DFT results

Compound & Symmetry & Case & Functional & WF [eV] & measured \\
\hline
BiRu2O7 & I212121 & (110) surface & r²SCAN & 6.32 & - \\
FePd2Au & P4/mmm, No. 123 & (111) surface plane & r²SCAN & 4.93 & - \\
FeAg & P4/mmm, No. 123 & (211) surface plane & r²SCAN & 4.10 & - \\
cubic BaMoO3 & - & (210) surface plane & r²SCAN & 2.37 & - \\
Co3Si & Fm-3m & (331) surface & r²SCAN & 4.89 & - \\
Sc3Zr2Co4Pd6Al5 & I-4m2, No. 119 & (116) surface plane & r²SCAN & 3.89 & - \\
Mn4CoGe & P42/mmc & (110) surface & r²SCAN & 4.40 & - \\
HfTi3 & R-3m & (11-20) surface & r²SCAN & 4.17 & - \\
LaPtAl & P-6m2 & (11-22) surface & r²SCAN & 3.34 & - \\
La2BiS & P63/mmc, No. 194 & (10-11) surface plane & r²SCAN & 3.60 & - \\
Cr4Tc2NiAl2B6 & Cmmm, No. 65 & (111) surface plane, spin-paired calculation & GGA-PBEsol & 4.95 & - \\
TcMn2Fe & Pmmm, No. 47 & (111) surface plane & r²SCAN & 4.60 & - \\
Cr2GeN & Cmcm & (110) surface & r²SCAN & 4.04 & - \\
CaCoN & P42/mmc, No. 131 & (104) surface plane & GGA-PBEsol & 2.81 & - \\
Ti2Cr2AlC3 MAX phase & - & (10-10) surface plane & r²SCAN & 4.18 & - \\
Mn2Ir & I41/amd, No. 141 & (114) surface plane & r²SCAN & 4.48 & - \\
La3Ru2In3 & C2/m & (311) surface & r²SCAN & 3.43 & - \\
CdZnB2As4 & I-42m, No. 121 & (103) surface plane & r²SCAN+rVV10 & 4.67 & - \\
Fe6CoIrPt & P-3m1 & (10-10) surface & r²SCAN & 4.32 & - \\
Nb2V4InSn & P4/mmm, No. 123 & (211) surface plane & GGA-PBEsol & 3.98 & - \\
BaB3C2N & Cmcm, No. 63 & (001) surface plane & r²SCAN & 2.21 & - \\
Ti4MnAl3 & P4/mmm, No. 123 & (201) surface plane & r²SCAN & 4.40 & - \\
ThMnAl & Imma, No. 74 & (121) surface plane & r²SCAN & 3.57 & - \\
WN & Pnma & (001) surface & r²SCAN & 4.89 & WN (phase not stated): work function 5 eV (capacitor top electrode material) \\